crystal & space group & system & functional & remark & result \\
\hline
Ti₃Mo₂Pt & P4/mmm, no. 123 & at p = 2 GPa & HSE06 & without LO-TO splitting & highest-frequency Γ mode without LO–TO splitting 303 1/cm \\
In₄PAsSb₂ & Pmm2, no. 25 & (001) in-plane biaxial strain of -0.5% & optPBE-vdW & - & calculated Eg 0.00 eV \\
Li₂NaInCl₆ & R3, no. 146 & (101̄0) in-plane biaxial strain of -0.8% & r²SCAN & - & E(ε) − E(0) 0.442 meV atom⁻¹; average in-plane stress (σxx + σyy)/2 (tensile > 0) -0.403 GPa \\
BaPdO₃ & P6₃/mmc, no. 194 & - & TASK & - & average electron effective mass 1.31 m₀ \\
Ga3TeSe2 & Cm & - & PET-OMAD-S+D3(BJ) (machine-learned potential) & - & shear modulus (VRH average) 20.19 GPa; aggregate Young's modulus Y (VRH) 50.58 GPa; ν (Hill average) 0.253 \\
BaZnBO₃F & P6̄, no. 174 & (112̄0) in-plane biaxial strain of +3% & GGA-PBEsol & - & static k value 13.5 \\
GaAl₃N₄ & R3m, no. 160 & (0001) in-plane biaxial strain of -2% & GGA-PBEsol & - & V/N 10.4 Å^3/atom \\
Sc₃Zr₂TiCo₆ & Cmmm, no. 65 & +2.4% equibiaxial strain in (001), other strain components zero & PET-OMat-S (machine-learned potential) & - & lowest optical phonon frequency at Γ (imaginary shown as negative) 89.94 1/cm \\
InGeI₂Br & Cm, no. 8 & - & B1WC & - & calculated Eg 2.22 eV \\
Cd₆SeS₃Te₂ & C2, no. 5 & strained +2.4% in shear between [100] and [010] & HSE06 & - & calculated Eg 1.38 eV \\
BaAgAu₂Ga & I4̄m2, no. 119 & - & r²SCAN & - & V/N 23.9 Å^3/atom \\
Mg2HfZrN4 & P2/m & - & GGA-PBEsol & doubtful & direction-averaged optical dielectric constant 8.411; polarization-averaged long-wavelength refractive index 2.900 \\